Computed values

1. V2O5 (P-1), +2% uniaxial strain along [100], other dimensions held: rVV10 softest optical mode frequency at q = 0 (negative if unstable) 72.91 cm^-1
2. LaLuO$_{6}$Y$_{2}$ (Pm), uniaxial strain ε = +1% along [100]: DFT-r2SCAN softest optical mode frequency at q = 0 (negative if unstable) 81.14 cm^-1, average high-frequency dielectric constant 4.232, zero-frequency electronic refractive index (directional average) 2.057